Calculated properties

aluminum tetraoxycarbide [No. 36], point defect Re_Al (site 3 of 3), site fraction 1/16 / HSE06 (remark: doubtful: two programs disagree under PBEsol) / largest single-site spin moment (m_max): 0.856 Bohr magnetons
Mn4CrSe8 [R-3m] / HSE06 / largest single-site spin moment (m_max): 4.463 Bohr magnetons
Mn2FePt2Ni7 [Cmmm], neutral Mn vacancy, 24-atom cell / HSE06 / largest single-site spin moment (m_max): 4.083 Bohr magnetons
Rb₂LiTiCl₆ [No. 164] / LDA / largest single-site spin moment (m_max): 0.874 Bohr magnetons
PaCl4 [I41/amd] / TASK / largest single-site spin moment (m_max): 1.077 Bohr magnetons
MgS [Pmmn], Bi substituting for Mg (site 2 of 2), 1 in 24 / PBEsol+SOC (remark: doubtful: the result may have an error that comes from the set-up or the analysis) / largest single-site spin moment (m_max): 0.279 Bohr magnetons
rhombohedral barium titanate, point defect Cr_Ti, 25% Cr doping / r2SCAN (remark: doubtful) / largest single-site spin moment (m_max): 1.684 Bohr magnetons
CaY₂Se₄ [No. 10], neutral point defect Caᵢ, 28-atom supercell / SOGGA11-X / largest single-site spin moment (m_max): 0.000 Bohr magnetons